Calculated properties

monoclinic ordered Cs0.5K0.5TiO6I in C2, #5
functional: DFT-r2SCAN
mean separation ⟨d⟩ between cesium and its 6 closest neighbors: 2.957 angstrom
mean separation ⟨d⟩ between potassium and its 6 closest neighbors: 2.920 angstrom

triclinic CsKScInO4 in P-1, #2
functional: DFT-HSE06
mean separation ⟨d⟩ between cesium and its 6 closest neighbors: 2.894 angstrom